DFT results

At the LAK on r2SCAN geometries level, a Zn atom (with a share of the trapped electrons; neighbours O at 1.97, 2.01 and 2.03 Å; nearest metal In at 2.56 Å; 4.76 Å from the defect) at interstitial H (charge -1; as a hydroxyl; nearest metals In at 2.2 Å, Zn at 2.4 Å, Zn at 2.5 Å, In at 2.5 Å and In at 2.9 Å) in amorphous In-Ga-Zn oxide (In:Ga:Zn = 5:1:6) (remark: such values missed their lab check; a learned potential made the glass; metals trap two of the electrons, and in HSE06 such forms are almost never as stable as charge +1; includes a lasting rearrangement of the glass) shows a nuclear quadrupole coupling constant C_Q of ⁶⁷Zn of 16.8 MHz and a quadrupolar asymmetry parameter ηQ of 0.74.
According to r²SCAN, a Zn atom (bonded to 4 O; 3.94 Å from the defect) at interstitial H (charge -1; as a hydroxyl; nearest metals Zn at 2.4 Å, Ga at 2.5 Å, Ga at 2.7 Å, Zn at 2.9 Å and Zn at 2.9 Å) in a-InGaZnO4 (remark: such values missed their lab check; a learned potential made the glass; it may ionize in a larger cell; metals trap two of the electrons, and in HSE06 such forms are almost never as stable as charge +1) has a nuclear quadrupole coupling constant C_Q of ⁶⁷Zn of 20.5 MHz and a quadrupolar asymmetry parameter ηQ of 0.62.
According to r²SCAN, a Zn atom (bonded to 4 O; 3.46 Å from the defect) at an O vacancy (charge 0; the missing O was bonded to 2 In and 2 Zn; nearest metals Zn at 1.6 Å, In at 2.0 Å, Zn at 2.2 Å, In at 2.6 Å and Zn at 2.7 Å) in amorphous In-Zn oxide (In:Zn = 1:3) (remark: such values missed their lab check; a learned potential made the glass; it may ionize in a larger cell) has a nuclear quadrupole coupling constant C_Q of ⁶⁷Zn of 20.4 MHz and a quadrupolar asymmetry parameter ηQ of 0.28.
According to LAK on r2SCAN geometries, a Zn atom (bonded to 5 O; 2.57 Å from the defect) at an O vacancy holding two H (charge +2; as one H on metal and a hydroxyl; the missing O was bonded to 2 In and 2 Ga; nearest metals Ga at 1.8 Å, Ga at 2.2 Å, In at 2.4 Å, In at 2.5 Å and Zn at 3.5 Å) in a-In–Ga–Zn–O with cation ratio In:Ga:Zn = 4:2:3 (remark: such values missed their lab check; a learned potential made the glass) has a nuclear quadrupole coupling constant C_Q of ⁶⁷Zn of 22.6 MHz.
At the LAK on r2SCAN geometries level, a Zn atom (bonded to 4 O; 3.60 Å from the defect) at an O vacancy holding one H (charge -1; as H on metal; the missing O was bonded to 2 Ga and 2 Zn; nearest metals Ga at 1.5 Å, Ga at 1.6 Å, Zn at 1.9 Å, Zn at 2.4 Å and Zn at 2.9 Å) in amorphous gallium-zinc oxide (1:1 Ga:Zn) (remark: such values missed their lab check; a learned potential made the glass; metals trap two of the electrons, and in HSE06 such forms are almost never as stable as charge +1) shows a nuclear quadrupole coupling constant C_Q of ⁶⁷Zn of -16.3 MHz.
According to LAK on r2SCAN geometries, a Zn atom (neighbours O at 1.89, 1.90 and 2.06 Å; H at 1.71 Å; nearest metal Zn at 3.08 Å; 1.71 Å from the defect) at an O vacancy holding one H (charge +1; as H on metal; the missing O was bonded to 2 In and 2 Zn; nearest metals Zn at 1.8 Å, In at 2.1 Å, In at 2.3 Å, Zn at 2.5 Å and In at 3.1 Å) in a-In–Ga–Zn–O with cation ratio In:Ga:Zn = 1:1:2 (remark: such values missed their lab check; a learned potential made the glass; the sign means little, as η is near 1) has a nuclear quadrupole coupling constant C_Q of ⁶⁷Zn of 23.8 MHz and a quadrupolar asymmetry parameter ηQ of 0.90.
According to r²SCAN, a Zn atom (bonded to 4 O; 3.35 Å from the defect) at an O vacancy holding one H (charge +1; as H on metal; the missing O was bonded to 1 In, 1 Ga and 1 Zn; nearest metals In at 1.8 Å, Zn at 2.5 Å, Ga at 2.6 Å, In at 3.2 Å and Zn at 3.4 Å) in amorphous In-Ga-Zn oxide (In:Ga:Zn = 1:1:4) (remark: such values missed their lab check; a learned potential made the glass; the sign means little, as η is near 1) has a nuclear quadrupole coupling constant C_Q of ⁶⁷Zn of -16.5 MHz and a quadrupolar asymmetry parameter ηQ of 0.93.
According to HSE06 on r2SCAN geometries, a Zn atom (bonded to 4 O; 3.95 Å from the defect) at interstitial H (charge -1; as a hydroxyl; nearest metals Zn at 2.5 Å, Zn at 2.6 Å, Zn at 2.7 Å, In at 2.8 Å and Zn at 3.0 Å) in amorphous In-Zn oxide (In:Zn = 1:1) (remark: such values missed their lab check; a learned potential made the glass; it may ionize in a larger cell; metals trap two of the electrons, and in HSE06 such forms are almost never as stable as charge +1; includes a lasting rearrangement of the glass) has a nuclear quadrupole coupling constant C_Q of ⁶⁷Zn of -27.4 MHz.
According to LAK on r2SCAN geometries, a Zn atom (bonded to 4 O; 3.45 Å from the defect) at interstitial H (charge -1; as a hydroxyl; nearest metals Ga at 2.4 Å, In at 2.7 Å, In at 2.8 Å, Ga at 3.1 Å and Zn at 3.4 Å) in a-In–Ga–Zn–O with cation ratio In:Ga:Zn = 1:3:2 (remark: such values missed their lab check; a learned potential made the glass; metals trap two of the electrons, and in HSE06 such forms are almost never as stable as charge +1) has a nuclear quadrupole coupling constant C_Q of ⁶⁷Zn of 17.4 MHz.
According to LAK on r2SCAN geometries, a Zn atom (bonded to 4 O; 3.34 Å from the defect) at an O vacancy holding one H (charge -1; as H on metal; the missing O was bonded to 4 Zn; nearest metals Zn at 1.4 Å, Zn at 1.6 Å, Zn at 1.8 Å, Zn at 2.2 Å and Zn at 3.6 Å) in amorphous gallium-zinc oxide (1:5 Ga:Zn) (remark: such values missed their lab check; a learned potential made the glass; metals trap two of the electrons, and in HSE06 such forms are almost never as stable as charge +1) has a nuclear quadrupole coupling constant C_Q of ⁶⁷Zn of 17.6 MHz.
At the r²SCAN level, a Zn atom (bonded to 5 O; to 4 O without the defect; 2.45 Å from the defect) at interstitial H (charge -1; as a hydroxyl; nearest metals Zn at 2.3 Å, Zn at 2.4 Å, Ga at 2.6 Å, Ga at 2.6 Å and Ga at 2.9 Å) in amorphous gallium-zinc oxide (1:2 Ga:Zn) (remark: such values missed their lab check; a learned potential made the glass; metals trap two of the electrons, and in HSE06 such forms are almost never as stable as charge +1) shows a nuclear quadrupole coupling constant C_Q of ⁶⁷Zn of 14.5 MHz and a quadrupolar asymmetry parameter ηQ of 0.18.
At the LAK on r2SCAN geometries level, a Zn atom (neighbours O at 1.92, 1.98, 2.15, 2.22 and 2.30 Å; nearest metal Ga at 2.80 Å; 3.67 Å from the defect) at interstitial H (charge +1; as a hydroxyl; nearest metals Zn at 2.4 Å, Ga at 2.4 Å, Ga at 2.5 Å, Ga at 2.5 Å and Zn at 2.6 Å) in a-In–Ga–Zn–O with cation ratio In:Ga:Zn = 1:3:6 (remark: such values missed their lab check; a learned potential made the glass; includes a lasting rearrangement of the glass) shows a nuclear quadrupole coupling constant C_Q of ⁶⁷Zn of 17.8 MHz and a quadrupolar asymmetry parameter ηQ of 0.57.
According to LAK on r2SCAN geometries, a Zn atom (bonded to 4 O; 3.28 Å from the defect) at interstitial H (charge -1; as H on metal; nearest metals In at 1.8 Å, Ga at 1.9 Å, Zn at 3.3 Å, In at 3.4 Å and In at 3.4 Å) in a-In–Ga–Zn–O with cation ratio In:Ga:Zn = 2:2:1 (remark: such values missed their lab check; a learned potential made the glass; usually not the lowest form at this charge; includes a lasting rearrangement of the glass; the sign means little, as η is near 1) has a nuclear quadrupole coupling constant C_Q of ⁶⁷Zn of 21.8 MHz.
According to LAK on r2SCAN geometries, a Zn atom (bonded to 4 O; 1.68 Å from the defect) at an O vacancy (charge 0; the missing O was bonded to 2 In, 1 Ga and 1 Zn; nearest metals Zn at 1.7 Å, Ga at 1.7 Å, In at 2.6 Å, In at 3.0 Å and In at 3.7 Å) in amorphous In-Ga-Zn oxide (In:Ga:Zn = 3:2:1) (remark: such values missed their lab check; a learned potential made the glass; the sign means little, as η is near 1) has a nuclear quadrupole coupling constant C_Q of ⁶⁷Zn of -13.1 MHz.
According to HSE06 on r2SCAN geometries, a Zn atom (bonded to 4 O; 3.59 Å from the defect) at an O vacancy holding one H (charge +1; as H on metal; the missing O was bonded to 3 In and 1 Ga; nearest metals Ga at 1.9 Å, In at 2.2 Å, In at 2.4 Å, In at 2.5 Å and Ga at 3.4 Å) in amorphous In-Ga-Zn oxide (In:Ga:Zn = 2:1:2) (remark: such values missed their lab check; a learned potential made the glass) has a nuclear quadrupole coupling constant C_Q of ⁶⁷Zn of 23.8 MHz.
According to LAK on r2SCAN geometries, a Zn atom (bonded to 4 O at 1.92 to 2.06 Å) in amorphous In-Ga-Zn oxide (In:Ga:Zn = 10:1:1) (defect-free, quenched sample 2) (remark: such values missed their lab check; a learned potential made the glass) has a nuclear quadrupole coupling constant C_Q of ⁶⁷Zn of 21.2 MHz.
According to HSE06 on r2SCAN geometries, a Zn atom (bonded to 4 O at 1.92 to 2.01 Å) in a-In–Ga–Zn–O with cation ratio In:Ga:Zn = 5:1:3 (quenched sample no. 1, free of defects) (remark: such values missed their lab check; a learned potential made the glass; the sign means little, as η is near 1) has a nuclear quadrupole coupling constant C_Q of ⁶⁷Zn of 16.5 MHz.
According to LAK on r2SCAN geometries, a Zn atom (bonded to 4 O at 1.91 to 2.11 Å) (the higher in coupling of 2 such) in amorphous indium-zinc oxide (1:5 In:Zn) (quenched sample no. 2, free of defects) (remark: such values missed their lab check; a learned potential made the glass; the sign means little, as η is near 1) has a nuclear quadrupole coupling constant C_Q of ⁶⁷Zn of -19.5 MHz.
At the LAK on r2SCAN geometries level, a Zn atom (bonded to 4 O and 1 H; to 5 O without the defect; 1.93 Å from the defect) at an O vacancy holding one H (charge -1; as H on metal; the missing O was bonded to 2 Ga and 2 Zn; nearest metals Ga at 1.4 Å, Ga at 1.7 Å, Ga at 2.1 Å, Ga at 3.0 Å and Ga at 3.6 Å) in amorphous gallium-zinc oxide (5:1 Ga:Zn) (remark: such values missed their lab check; a learned potential made the glass; metals trap two of the electrons, and in HSE06 such forms are almost never as stable as charge +1) shows a nuclear quadrupole coupling constant C_Q of ⁶⁷Zn of -12.2 MHz.
At the LAK on r2SCAN geometries level, a Zn atom (bonded to 4 O; 3.59 Å from the defect) at an O vacancy holding one H (charge -1; as H on metal; the missing O was bonded to 3 In; nearest metals In at 1.5 Å, In at 2.2 Å, Ga at 2.5 Å, In at 2.7 Å and In at 3.5 Å) in a-In–Ga–Zn–O with cation ratio In:Ga:Zn = 3:1:2 (remark: such values missed their lab check; a learned potential made the glass; it may ionize in a larger cell; metals trap two of the electrons, and in HSE06 such forms are almost never as stable as charge +1; includes a lasting rearrangement of the glass) shows a nuclear quadrupole coupling constant C_Q of ⁶⁷Zn of 15.3 MHz.